Computed values

Calculations on AgZn2GaO4 [Ama2] with vdW-DF-cx (remark: doubtful: it includes the strain energy of another functional's geometry) yield an energy of formation of -1.33 eV per atom.